Simulation summary

formula  symmetry  case  theory  remark  result
reaction Co(EtCp)* + O* → Co(cyclo[C(CHCH3)CHCHCHCH])* + OH* on Co(0001)  -  -  harmonic transition-state theory on r2SCAN+rVV10//rev-vdW-DF2  the same calculation in rev-vdW-DF2 missed its lab check on barriers  log10 of the forward reaction rate per site in s⁻¹ at unit coverages and 200 °C 6.0; log10 of the forward reaction rate per site in s⁻¹ at unit coverages and 300 °C 7.2; log10 of the forward reaction rate per site in s⁻¹ at unit coverages and 400 °C 8.1; log10 of the reverse rate constant in s⁻¹ at 300 °C, per site at unit coverages 8.4
clean Si(100)-p(2×2) surface with asymmetric dimers  -  surface Si atom (bonded to H and 3 Si; 0.3 Å below the adsorbate-free surface's top heavy atom) beside reacted HF (split into F (on Si) and H (on Si)), coverage 0.85 per nm²  r2SCAN ΔSCF on r2SCAN+rVV10 geometries  other products may be lower  E_B(Si 2p3/2) (adsorbate-free surface E_vac = 0, calibrated to one experimental line) 104.31 eV; silicon 2p3/2 core-electron binding energy shift (ΔCEBE) from the same level in the substrate 0.07 eV; Si 2p3/2 initial-state shift vs. the substrate line -0.21 eV; ΔBE_final(Si 2p3/2) vs. substrate peak 0.28 eV
reaction Ru(PhEt)(chd)* → Ru(chd)* + PhEt* on Ru(0001)  -  PhEt: ethylbenzene, chd: 1,3-cyclohexadiene  optB88-vdW//rev-vdW-DF2  the same calculation in rev-vdW-DF2 missed its lab check; the path may rise further; only an estimate, as no saddle converged  E_TS − E_IS, with the adsorbed reactant as initial state 1.35 eV; E_TS relative to the gas-phase reactant -0.49 eV
amorphous InGaZnO4 (a-InGaZnO4)  -  O atom (bonded to 2 Ga and 1 Zn; 2.96 Å from the defect) at interstitial H (charge -1; as H on metal; nearest metals Zn at 1.7 Å, Ga at 1.7 Å, Zn at 2.7 Å, Ga at 3.2 Å and Ga at 3.2 Å)  r2SCAN  not checked against measurements; a learned potential made the glass; usually not the lowest form at this charge; without the cell's charged background, about 0.2 eV higher per unit of positive charge; with the core hole its sign may differ  O 1s binding energy shift in the initial-state approximation, relative to the O mean in the pristine film 0.36 eV; initial-state contribution to the O 1s binding energy shift, referenced to the same atom with no defect present -0.04 eV
amorphous Al2O3 surface with an OH density of 7.2 nm⁻²  -  reaction [C3H7O]* + Mo(CO)6 → [C3H7O]Mo(CO)5* + CO at a full inhibitor layer of isopropanol (bound by iPrOH + OH* → C3H7O* + H2O; 3.6 per nm²), 1.11 nm² cell, gas at 10 Pa  transition-state theory on rev-vdW-DF2//r2SCAN+rVV10  not checked against measurements; one patch of a glass that a learned potential made; the slab has a lower form; with estimated vibrations  Arrhenius activation energy of the reaction from the adsorbed state at 250 °C 1.80 eV; log10 of the first-order rate constant for reaction of the adsorbed species, in s⁻¹, at 250 °C -5.0; log10 of the back-reaction rate constant in s⁻¹ at 250 °C 10.7; log10 γ (γ = reaction probability per collision) at 250 °C -19.4
the reaction CH3NC(CH3)NCH2* → CH3CNCH2* + CH3N* on Ni/Si-terminated NiSi(111)  -  -  rev-vdW-DF2  this method missed its lab check; the surface itself rearranges  E_TS − E_IS, with the adsorbed reactant as initial state 1.14 eV; E_TS relative to the gas-phase reactant -2.13 eV
amorphous SiO2 surface with an OH density of 4.1 nm⁻²  -  (2,4-dimethylpentadienyl)(ethylcyclopentadienyl)ruthenium adsorbed on a full inhibitor layer of (dimethylamino)trimethylsilane (bound by SiMe3(NMe2) + H* → SiC3H9* + C2H7N; 2.8 per nm²), 1.45 nm² cell  r2SCAN+rVV10  not checked against measurements; one patch of a glass that a learned potential made; the slab has a lower form  adsorption energy for molecular (undissociated) adsorption, negative if favorable -0.58 eV
OH-terminated amorphous HfO2 (6.7 OH nm⁻²)  -  N atom (bonded to 3 H, and to Hf of the surface) of intact adsorbed NH3, coverage 0.84 per nm²  PBEsol ΔSCF on r2SCAN+rVV10 geometries  its lab check passed, but had no case like this; one small patch, and a learned potential made the glass  E_B(N 1s) (adsorbate-free surface E_vac = 0, calibrated to one experimental line) 405.06 eV
ordered Ga0.125Al0.875N  No. 8  As_N center, an ordered alloy, on the 2a site with 3 Al + 1 Ga neighbours at a mean 1.91 Å, with the pure elements as reservoirs  r2SCAN with HSE06 band edges  not checked against measurements  midgap formation energy 5.42 eV; favored charge state for the Fermi level at the gap center 0.00 e
gas-phase reaction Ni(PF3)4 → Ni(PF3)3 + PF3  -  -  ωB97M(2)//PBE0-D3(BJ)  this method missed its lab check  BDE at 298 K 187.9 kJ/mol
hydroxylated m-ZrO2(-111) with 4.5 bridging OH/nm²  -  reaction Ru(tmm)(CO)3 → Ru(tmm)(CO)2* + CO (Ru(tmm)(CO)3 = tricarbonyl(trimethylenemethane)ruthenium) at a full inhibitor layer of bis(dimethylamino)dimethylsilane (bound by SiMe2(NMe2)2 + H* → SiC4H12N* + C2H7N; 2.3 per nm²), less one molecule per cell,, 1.33 nm² cell, gas at 10 Pa  transition-state theory on rev-vdW-DF2//r2SCAN+rVV10  not checked against measurements; an unconfirmed saddle; with estimated vibrations  base-10 logarithm of the per-site net rate in s⁻¹ at 150 °C, assuming no competing reactions -10.2; base-10 logarithm of the per-site net rate in s⁻¹ at 250 °C, assuming no competing reactions -8.3; base-10 logarithm of the per-site net rate in s⁻¹ at 350 °C, assuming no competing reactions -7.0
aqueous cleavage of the Si-O bond of Si(OH)3-OC2H5 (a cluster model of deposited SiO2) by F⁻  -  3 further explicit waters, etchant at 1 mol/L, associative path  LC-ωPBE-D3(BJ)/SMD//B3LYP-D4  this method missed its lab check  ΔG_RC relative to isolated reactants (T = 25 °C) 18.2 kJ/mol; free energy of the Si–F bond-forming transition state TS1 relative to the isolated reactants at 25 °C 49.8 kJ/mol; G(adduct intermediate) − G(separated reactants) at 25 °C 32.8 kJ/mol; relative Gibbs energy of TS2 at 25 °C (Si-O cleavage and 2 H transfers, separated reactants set to zero) 82.8 kJ/mol; product-complex free energy at 25 °C, referenced to the free reactants 34.7 kJ/mol